DFT results

| crystal | space group | case | functional | remark | E_surf [J m⁻²] |
|---|---|---|---|---|---|
| intermetallic Mg₇In₂Ga₂ | C2/m, No. 12 | (100) slab, 3.4 Å film | HSE06 | doubtful: it includes the strain energy of another functional's geometry | 0.79 |
| intermetallic Nb₅Ru₆Pd | Immm, No. 71 | (001) slab, 12.7 Å film | r2SCAN+SOC | doubtful: it includes the strain energy of another functional's geometry | 2.62 |
| intermetallic TiCu₂ | Cmcm, No. 63 | (100) slab, 7.9 Å film | PET-OMAD-S (machine-learned potential) | - | 2.19 |
| Ta₂W₂C₃Si | C2/m, No. 12 | (010) slab, 6.1 Å film | PBEsol | - | 2.62 |
| molybdenum manganese iridium silicide MoMnIrSi | F4̄3m, No. 216 | (110) slab, 4.2 Å film | vdW-DF | doubtful: it includes the strain energy of another functional's geometry | 2.06 |
| Ag2Ga2SSe3 | C2 | (100) surface, 10.9 Å film | SevenNet-l3i5 (machine-learned potential) | - | 0.47 |
| intermetallic MgZrZn₂ | Fm3̄m, No. 225 | (110) slab, 20.7 Å film | r2SCAN+D3(BJ) | - | 1.58 |
| intermetallic CaZn₂GaAl | I4̄m2, No. 119 | (100) slab, 8.1 Å film | PET-OMat-S (machine-learned potential) | - | 0.82 |